PET-OMat-S (machine-learned potential) run on FeCr2S4 in I41/amd, tetragonal, Ti dopant on a Cr site (Ti_Cr), 1 in 8 finished: energy of substitution = -1.59 eV
AM05 run on InS in Pnnm, orthorhombic, Sn dopant on an In site (Sn_In), 1 in 16 (remark: doubtful: it includes the strain energy of another functional's geometry) finished: energy of substitution = 0.67 eV